| Crystal | System | Method | Remark | Lower principal strain of the electrode to fit the film (positive if tensile) [%] | Higher principal strain of the electrode to fit the film (positive if tensile) [%] |
|---|---|---|---|---|---|
| a shorted capacitor of wurtzite Al0.86B0.14N (0001) between N-ended VN(111) electrodes | 8 cation planes thick, ordered alloy with zigzag chains of the rarer cation, rock-salt VN strained to fit the film, single domain | r2SCAN+rVV10 | not checked against measurements | 4.5 | 4.8 |
| shorted capacitor of monoclinic (P21/c) Hf0.5Zr0.5O2 (001) between O-ended IrO2(100) electrodes | 8 cation planes thick, ordered alloy, clamped to the polar phase's lattice, twofold axis a along the polar phase's long axis, rutile IrO2 strained to fit the film, abrupt single-domain model | r2SCAN+rVV10 | not checked against measurements | -4.7 | -2.9 |
| MFM capacitor at V = 0 (film: Pca21 ZrO2 (111), both electrodes: Re (0001)) | 6 cation planes thick, hcp Re strained to fit the film, abrupt single-domain model, polarization counted from cubic fluorite | r2SCAN+rVV10 | not checked against measurements | -1.7 | 0.9 |
| a shorted capacitor of tetragonal (P4mm) PbZr0.5Ti0.5O3 (001) between Rh-ended RhAl(001) electrodes | 16 cation planes thick, ending in (Zr,Ti)O2 below and PbO above, ordered alloy, CsCl-type RhAl strained to fit the film, abrupt single-domain model | r2SCAN+rVV10 | not checked against measurements | -5.2 | -5.2 |